First-principles data

* Tl2TiBr6 [C2/m], on the lattice of Tl2ZrBr6: HSE06 avg. NN distance r_NN 2.714 angstrom, mean bond length between the Ti site and its 6 nearest neighbours 2.512 angstrom
* CuAgHgSnSe2Te2 [C2], under biaxial strain of +1.6% in the (010) plane, other dimensions fixed: r²SCAN avg. NN distance r_NN 2.581 angstrom, shortest Sn–X distance (X in the first shell) 2.621 angstrom, longest Sn bond length in the first coordination shell 2.807 angstrom
* indium(III) arsenate (InAsO4) [I4_1/a], lattice parameters set to BiAsO4 values: HSE06 avg. NN distance r_NN 1.827 angstrom, mean bond length between the In site and its 8 nearest neighbours 2.439 angstrom
* In3Ga3P4Sb2 [P3m1], +1.5% [11-20]/[1-100] shear strain: r²SCAN avg. NN distance r_NN 2.494 angstrom, shortest Ga–X distance (X in the first shell) 2.357 angstrom, longest Ga bond length in the first coordination shell 2.654 angstrom
* AuZn2Al [I-4m2], lattice parameters set to CuZn2Al values: r²SCAN avg. NN distance r_NN 2.684 angstrom, mean bond length between the Au site and its 12 nearest neighbours 2.685 angstrom
* HgZn2Te3 [P3m1], +1.2% shear strain between [1-100] and [11-20]: HSE06 avg. NN distance r_NN 2.688 angstrom, shortest Te–X distance (X in the first shell) 2.655 angstrom, longest Te bond length in the first coordination shell 2.811 angstrom
* MoGeO2 [R-3m], -3% strain along the [11-20] axis, no transverse cell relaxation: r²SCAN avg. NN distance r_NN 2.097 angstrom, shortest O–X distance (X in the first shell) 2.096 angstrom, longest O bond length in the first coordination shell 2.099 angstrom
* Ga2Al3PSb4 [R3m], +3% shear strain between [0001] and [11-20]: r²SCAN avg. NN distance r_NN 2.563 angstrom, shortest P–X distance (X in the first shell) 2.381 angstrom, longest P bond length in the first coordination shell 2.555 angstrom
* stannite Cu2CdSnTe4, +1.6% strain along the [001] axis, no transverse cell relaxation: r²SCAN avg. NN distance r_NN 2.659 angstrom, shortest Te–X distance (X in the first shell) 2.599 angstrom, longest Te bond length in the first coordination shell 2.854 angstrom
* Hg2Zn4TeSSe4 [C2], +3.6% [100]/[010] shear strain: HSE06 avg. NN distance r_NN 2.479 angstrom, shortest S–X distance (X in the first shell) 2.346 angstrom, longest S bond length in the first coordination shell 2.616 angstrom
* MoNi [Pmma], on the lattice of MoIr: PBEsol avg. NN distance r_NN 2.687 angstrom, mean bond length between the Ni site and its 12 nearest neighbours 2.732 angstrom
* Ti8Fe3Ni [P422], lattice parameters set to Zr8Fe3Ni values: PBEsol avg. NN distance r_NN 2.623 angstrom, mean bond length between the Ti site and its 4 nearest neighbours 2.665 angstrom
* Ir4N [Pm-3m], lattice parameters set to Co4N values: r²SCAN avg. NN distance r_NN 2.006 angstrom, mean distance between the Ir site and its first-shell neighbors 2.364 angstrom
* MgZn5Te6 [P3m1], under biaxial strain of +1.6% in the (10-10) plane, other dimensions fixed: r²SCAN avg. NN distance r_NN 2.686 angstrom, shortest Zn–X distance (X in the first shell) 2.676 angstrom, longest Zn bond length in the first coordination shell 2.696 angstrom
* Zn2HgAsI3 [Pm], under biaxial strain of +2.4% in the (010) plane, other dimensions fixed: HSE06 avg. NN distance r_NN 2.575 angstrom, shortest Hg–X distance (X in the first shell) 2.511 angstrom, longest Hg bond length in the first coordination shell 2.511 angstrom
* Hf3TaC2N2 [Cmmm], lattice parameters set to Hf3ZrC2N2 values: r²SCAN avg. NN distance r_NN 2.287 angstrom, mean bond length between the Ta site and its 6 nearest neighbours 2.284 angstrom